DFT results

## ordered Hf0.5Zr0.5N (space group I4_1/amd)
r²SCAN results
shear modulus: 164 GPa
Young's modulus: 411 GPa

## S5SeZr3 (space group Cm)
r2SCAN+rVV10 results
density: 4.17 g/cm³
cohesive energy: 5.65 eV/atom

## P6PtRu (space group Pn-3)
HSE06 results
calculated least direct gap: 0.10 eV

## ordered Mg0.25Cd0.75 (space group Pm-3m)
r²SCAN results
bulk modulus: 53 GPa
lab value: Mg0.25Cd0.75 (P63/mmc): bulk modulus = 40.1 GPa (Voigt average from measured stiffnesses)

## ILa2Ni2 (space group C2/m)
r²SCAN results
volume: 26.5 Å³ per atom

## CLi2LuO2Sc (space group P2_1/m)
r²SCAN results
formation energy: -2.01 eV per atom

## Ga2Ir2Li2NbTa (space group R3m)
r2SCAN+rVV10 results
shear modulus: 93 GPa
Young's modulus: 241 GPa

## GaN3Ra3 (space group Pnma), temperature: 900, bands: hse06, carriers: electrons, doping: 19
strained cells' stresses (r2SCAN) results
longitudinal modulus, as AMSET was given it: 50 GPa

## Bi2O3 (space group Pa-3)
HSE06 results
calculated band gap: 3.78 eV
lab value: Bi2O3 (α, monoclinic, P21/c): band gap = 2.85 eV

## NaSr2Y2AsS4 (space group C2/m), carriers: holes
HSE06 with spin-orbit coupling where it matters, averaged at 300 K, over all directions results
mean hole mass in HSE06: 0.67 mₑ

## Li2Sr5Ca10Si4S18 (space group R-3m)
r2SCAN+rVV10 with independent particles and HSE06's gap, where absorption reaches 1 per μm results
photon energy at which absorption reaches 1 per μm: 1.50 eV

## Al3Hf2Ir(01-15) (space group R-3m)
r²SCAN results
surface energy: 2.14 J/m²

## S2Ta (space group P6_3mc)
optB86b-vdW results
density: 6.97 g/cm³
energy above competing phases: -3 meV/atom
states at Fermi level: 0.81 per eV per atom
lab value: S2Ta (hexagonal): density = 6.86 g/cm³ (298 K)

## SrGe2O5 (space group Pbam)
HSE06 results
volume: 11.6 Å³ per atom

## LaSF (space group P4/nmm)
Boltzmann equation in the hybrid HSE06 results
share of the lattice thermal conductivity that is tunnelling between modes at 300 K by the Boltzmann equation in HSE06: 4.24 %
ratio of the best direction's lattice thermal conductivity to the worst's at 300 K by the Boltzmann equation in HSE06: 1.06
lattice thermal conductivity in its worst direction at 300 K by the Boltzmann equation in HSE06: 3.94 W/(m K)
mean width of the phonons, as a share of their frequency, in HSE06 at 300 K: 2.4 %
mean lattice thermal conductivity at 300 K by the Boltzmann equation in HSE06: 4.11 W/(m K)

## WPt (space group Pmma)
r2SCAN+rVV10, with independent particles results
film's extinction coefficient k at 248 nm: 3.39
film's refractive index n at 248 nm: 2.35

## Sb2Te3Zn4 (space group I4_1/amd)
r2SCAN+rVV10 results
density: 5.69 g/cm³
cohesive energy: 2.56 eV/atom
states at Fermi level: 0.015 per eV per atom

## Zn2Ni3O8 (space group C2/m)
r2SCAN+U results
shear modulus: 57 GPa
Young's modulus: 153 GPa

## Ag2LiS3SbSe (space group Pc)
r²SCAN results
bulk modulus: 41 GPa

## Cu3S2Se (space group Cmc2_1)
r²SCAN results
density: 5.10 g/cm³
energy above competing phases: 35 meV/atom
cohesive energy: 3.58 eV/atom
states at Fermi level: 0.79 per eV per atom

## Fe3MnP12Th (space group R-3)
r²SCAN results
remark: the magnetic order is undecided
largest atomic moment: 1.24 μB
magnetisation: 0.05 T
size of the spin polarisation at Fermi level: 95 %
lead of parallel spins over the best other order: 3 meV per magnetic atom

## Cd3SSe2 (space group Cc)
r2SCAN+rVV10 results
volume: 27.2 Å³ per atom

## AgCs2NiO4 (space group Amm2)
r2SCAN+U results
shear modulus: 12 GPa
Young's modulus: 32 GPa

## Ge2N2O2Zn (space group R-3m)
HSE06+D3 results
formation energy: -0.90 eV per atom